With PBEsol, we obtain for the band of the Si-O stretch of O bonded to Ga and Si (mixed with the Ga-O stretch of O bonded to Ga and Si; one mode per cell) at the reacting site after the step Ga-O-H* + HfCl4 → Ga-O-HfCl3* + HCl (earlier: GaMe3 binds at O-H and loses Me as CH4, then H2O replaces the grafted group's Me with OH, releasing CH4 (twice)) on α-cristobalite SiO2(101) slab bearing 4.9 single silanols (≡Si-OH) per square nanometer of surface (cell area 1.6 nm²) (remark: not checked against measurements; another conformer than in r2SCAN+rVV10; the product may have lower forms; rough, from few k-points) an in-plane IR intensity per cell (x + y) of 120 km/mol.